Calculated properties

Zr₂MoCu in Fm3̄m, vanadium atom occupying a Mo lattice site, 1 in 8 / hybrid DFT (HSE06) (remark: doubtful) / total magnetic moment per cell: 2.723 Bohr magnetons
Cs₅H₄Br in C2/m, neutral vacant H site (Va_H) (site 1 of 2), 30-atom cell / DFT (PBEsol) / total magnetic moment per cell: 1 Bohr magnetons / largest atomic spin magnetic moment: 0.022 Bohr magnetons
Y₃AlO₆ in R3̄, neutral vacant Y site (Va_Y), 40-atom cell / DFT (PBEsol) / total magnetic moment per cell: 3 Bohr magnetons / largest atomic spin magnetic moment: 0.458 Bohr magnetons
Cs₂UO₄ in I4/mmm, Nb atom occupying a U lattice site (Nb_U), 1 in 5 / PBEsol+U / total magnetic moment per cell: 0.997 Bohr magnetons / largest atomic spin magnetic moment: 0.146 Bohr magnetons
PdTeO3 in P21/m, N substituting for O (3-fold site), 1 in 18 / TASK / total magnetic moment per cell: 0.996 Bohr magnetons / largest atomic spin magnetic moment: 0.414 Bohr magnetons
Cs₂IrOCl₅ in Cmcm, F atom occupying an O lattice site (F_O), 1 in 4 / DFT (r2SCAN) / total magnetic moment per cell: 7 Bohr magnetons / largest atomic spin magnetic moment: 0.847 Bohr magnetons
Mg₃Nb₆O₁₁ in P3̄m1, Zr atom occupying a Nb lattice site (Zr_Nb), 1 in 12 / DFT (PBEsol) (remark: doubtful: the moment doesn't fit the electron count, so bands are partly filled on this k-mesh) / total magnetic moment per cell: 0.875 Bohr magnetons / largest atomic spin magnetic moment: 0.083 Bohr magnetons
delafossite ScCuO₂ in R3̄m, Cr atom occupying a Sc lattice site (Cr_Sc), 1 in 7 / PBEsol+U / total magnetic moment per cell: 3 Bohr magnetons / largest atomic spin magnetic moment: 2.628 Bohr magnetons
Y3Sc3In2N8 in P2/m, neutral In vacancy (site 2 of 2), 32-atom cell / DFT (PBEsol) (remark: doubtful: the moment doesn't fit the electron count, so bands are partly filled on this k-mesh) / total magnetic moment per cell: 2.757 Bohr magnetons / largest atomic spin magnetic moment: 0.287 Bohr magnetons
geikielite (MgTiO₃), Cu atom occupying a Ti lattice site (Cu_Ti), 12.5% Cu / hybrid DFT (HSE06) / total magnetic moment per cell: 1 Bohr magnetons
3C-SiC, Br atom occupying a C lattice site (Br_C), 6.25% Br / DFT-LDA (remark: doubtful) / total magnetic moment per cell: 0.215 Bohr magnetons / largest atomic spin magnetic moment: 0.002 Bohr magnetons
BaAlBO₃F₂ in P6̄2c, Cd atom occupying an Al lattice site (Cd_Al), 1 in 6 / mBEEF / total magnetic moment per cell: 1 Bohr magnetons / largest atomic spin magnetic moment: 0.188 Bohr magnetons
zinc-blende HgSe in F-43m, W substituting for Hg, 1 in 16 / DFT-LDA (remark: doubtful: the moment doesn't fit the electron count, so bands are partly filled on this k-mesh) / total magnetic moment per cell: 0.882 Bohr magnetons / largest atomic spin magnetic moment: 0.474 Bohr magnetons
tetragonal scheelite BiVO₄, Zr atom occupying a Bi lattice site (Zr_Bi), 1 in 4 / PBEsol+SOC / total magnetic moment per cell: 0.967 Bohr magnetons / largest atomic spin magnetic moment: 0.675 Bohr magnetons / maximum absolute m_orb over all atomic sites: 0.011 Bohr magnetons
AgP₃O₈ in C2/m, Cd atom occupying an Ag lattice site (Cd_Ag), 1 in 4 / r2SCAN+D3(BJ) (remark: doubtful: it relaxed to a cell whose proportions differ from the given one's by over 8%) / total magnetic moment per cell: 1 Bohr magnetons / largest atomic spin magnetic moment: 0.330 Bohr magnetons
2H ε-GaSe, B atom occupying a Se lattice site (B_Se) (site 1 of 2), 1 in 16 / BEEF-vdW (remark: doubtful: the moment doesn't fit the electron count, so bands are partly filled on this k-mesh) / total magnetic moment per cell: 0.557 Bohr magnetons / largest atomic spin magnetic moment: 0.029 Bohr magnetons